DFT results

Within r2SCAN+D3(BJ), a 2D sheet of rhombohedral Zr3NbTe8 [R-3m] (2L) (remark: doubtful) is found to have a density of states N(E) averaged over approximately E_F ± 0.2 eV of 0.255 states/eV per atom.

Within DFT-PBEsol, the (100) facet of tetragonal BaAuIn3 [I4mm] (7.1 Å thick layer) (remark: doubtful) is found to have a density of states N(E) averaged over approximately E_F ± 0.2 eV of 0.534 states/eV per atom.

Within DFT-PBEsol, the (110) facet of tetragonal Ta3MnRu2 [P4/mmm] (8.6 Å thick layer) is found to have a density of states N(E) averaged over approximately E_F ± 0.2 eV of 0.854 states/eV per atom.

The (11-20) facet of trigonal Ni7Cu2 [P-31m] (6.4 Å thick layer) was studied in DFT (LDA), where its density of states N(E) averaged over approximately E_F ± 0.2 eV equals 1.645 states/eV per atom, its spin polarisation near the Fermi level equals -72.70 % and its largest single-site spin moment (m_max) equals 0.671 μB.

The (101) facet of tetragonal W5RuIr4 [P4/mmm] (10.9 Å thick layer) was studied in optB88-vdW, where its density of states N(E) averaged over approximately E_F ± 0.2 eV equals 0.804 states/eV per atom.

Within vdW-DF-C09, a thin (100)-oriented layer of CaIrP (approximately 8 Å thick, indexed in the unit cell of the ordered structure) is found to have a density of states N(E) averaged over approximately E_F ± 0.2 eV of 0.433 states/eV per atom.

Within optB88-vdW, tetragonal Ti2NbRh3 [P4/mmm] is found to have a density of states N(E) averaged over approximately E_F ± 0.2 eV of 0.978 states/eV per atom.

The (11-20) facet of hexagonal Hf4AlC2Se [P-6m2] (5.0 Å thick layer) was studied in DFT-r2SCAN, where its density of states N(E) averaged over approximately E_F ± 0.2 eV equals 0.581 states/eV per atom.

Pt2PdB [Cmcm] was studied in r2SCAN+SOC, where its density of states N(E) averaged over approximately E_F ± 0.2 eV equals 0.437 states/eV per atom.

The (11-20) facet of hexagonal MnPtGe [P-6m2] (10.6 Å thick layer) was studied in DFT-PBEsol, where its density of states N(E) averaged over approximately E_F ± 0.2 eV equals 0.563 states/eV per atom, its spin polarisation near the Fermi level equals -31.10 % and its largest single-site spin moment (m_max) equals 3.735 μB.

Within DFT-PBEsol, tetragonal Sr3Mg2 [P4/mmm] is found to have a density of states N(E) averaged over approximately E_F ± 0.2 eV of 0.973 states/eV per atom, a G_VRH of 11.68 GPa, a VRH-averaged elastic modulus E of 28.84 GPa, a C11 of 27.71 GPa, a C12 of 13.36 GPa and a C13 of 13.40 GPa.

A (110) film of MgTiZn2 (about 9 Å thick, with Al for the outermost Mg) was studied in DFT-HSE06, where its density of states N(E) averaged over approximately E_F ± 0.2 eV equals 0.406 states/eV per atom.

Within r2SCAN+SOC, the (110) facet of tetragonal TiTa2 [I4/mmm] (7.0 Å thick layer) is found to have a density of states N(E) averaged over approximately E_F ± 0.2 eV of 1.545 states/eV per atom.

The (11-20) facet of trigonal Ti3TaAl2C2 [P3m1] (7.6 Å thick layer) was studied in DFT-r2SCAN, where its density of states N(E) averaged over approximately E_F ± 0.2 eV equals 0.603 states/eV per atom.

The (001) facet of tetragonal RuPt2 [I4/mmm] (17.5 Å thick layer) was studied in DFT-PBEsol, where its density of states N(E) averaged over approximately E_F ± 0.2 eV equals 1.319 states/eV per atom.

Within DFT-r2SCAN, a thin (100)-oriented layer of BaRhPdSb2 (thickness ≈ 9 Å, indices referred to the ordered cell, Ir substituted for the outermost Rh) is found to have a density of states N(E) averaged over approximately E_F ± 0.2 eV of 0.646 states/eV per atom.